Calculated properties

1. L10 NiPt (P4/mmm), (101) surface, 13.0 Å film: r2SCAN density of states within about 0.2 eV of the Fermi energy 0.876 states/eV per atom, spin polarisation in the vicinity of the Fermi level -61.58 %, maximum local spin moment 1.151 Bohr magnetons
2. rock-salt ZrN (Fm-3m), (110) surface, 19.3 Å film: PBE (remark: doubtful: it includes the strain energy of another functional's geometry) surface energy γ 2.63 J m-2